Simulation summary

| Formula | Symmetry | System | Method | Remark | Result | lab value |
|---|---|---|---|---|---|---|
| Pt2Si | I4/mmm | - | rMS-RPBEl | - | in-plane ρ0 × λ (⊥ c) 17.63 10⁻¹⁶ Ω m²; ρλ along the c-axis 6.079 10⁻¹⁶ Ω m² | - |
| Cu₃AsTe₂Se₂ | C2, No. 5 | +3% [001] uniaxial strain | PBEsol | - | calculated energy band gap 0.00 eV | - |
| cesium tin zinc telluride Cs₂SnZn₂Te₄ | C2/m, No. 12 | - | PBEsol | doubtful | ε∞ (isotropic average) 8.730; static refractive index n(0) averaged over directions 2.955 | - |
| LaAlO3 | Imma | on the lattice of YAlO3 | PET-OMAD-S (machine-learned potential) | - | lowest zone-center optical phonon frequency (negative if imaginary) -59.00 cm-1 | - |
| potassium strontium iridium hydride KSrIrH₆ | F4̄3m, No. 216 | - | mBEEF | - | E_f -0.59 eV per atom | - |
| Pd3Se2 | R32 | - | MACE-MPA-0 (machine-learned potential) | without LO-TO splitting | ω_max(Γ) 141 cm-1 | - |
| Ca2Os2Si2C | C2/m | - | HSE06 | - | electronic density of states near the Fermi level (within about 0.4 eV) 0.273 states/eV per atom; modulus of rigidity (Hill average) 69.67 GPa; E_VRH 171.9 GPa; highest Gamma-point phonon wavenumber of the calculated cell 916.3 cm-1; isotropic Poisson ratio (VRH) 0.234; longitudinal sound velocity vl (polycrystalline) 5.256 km s⁻¹ | - |
| P | Amm2, No. 38 | ε_biax = -2% in the (001) plane | r2SCAN+D3(BJ) | - | calculated direct band gap 1.161 eV | unstrained P (black phosphorus, Cmce): band gap = 0.3 eV (bulk) |
| AlPOTe2Se | P1 | - | MACE-MPA-0 (machine-learned potential) | - | polycrystalline transverse sound velocity 1.718 km s⁻¹; Debye temperature from elastic constants 187.4 K | - |
| SiF₄ | I4̄3m, No. 217 | under an applied pressure of 4 GPa | r2SCAN+D3(BJ) | - | lowest zone-center optical phonon frequency (negative if imaginary) 191.1 cm-1 | - |
| Pt-Cu-Ni compound Pt₂Cu₅Ni | I4/mmm, No. 139 | +2% biaxial strain parallel to (100), zero out-of-plane strain | r2SCAN+SOC | - | strain energy 12.71 meV atom⁻¹; average in-plane stress (σxx + σyy)/2 (tensile > 0) 7.947 GPa | - |
| La₂Mn₄AlGa₃C₂ | I4mm, No. 107 | - | r2SCAN | - | electronic density of states near the Fermi level (within about 0.4 eV) 0.423 states/eV per atom; spin polarisation near the Fermi level 28.25 %; highest Gamma-point phonon wavenumber of the calculated cell 499.8 cm-1; maximum spin magnetic moment on a single atom 2.938 μ_B | - |
| calcium niobium selenide Ca₄Nb₂Se₉ | P6₃/m, No. 176 | - | PBEsol | doubtful | reciprocal of the direction-averaged inverse hole effective mass 0.612 m₀ | - |
| Na2AcYTe3S | Pm | - | r2SCAN | - | mean S–neighbor distance (6 nearest neighbors) 3.235 Å; mean Te–neighbor distance (6 nearest neighbors) 3.214 Å | - |
| potassium barium indium bromide KBa₂InBr₆ | R3, No. 146 | - | rMS-RPBEl | - | E_f -1.84 eV per atom | - |
| Al₄N₃P | Cm, No. 8 | sheared by +2.25% between the [010] and [100] axes | r2SCAN | - | strain energy 1.822 meV atom⁻¹; tangential stress 2.059 GPa | - |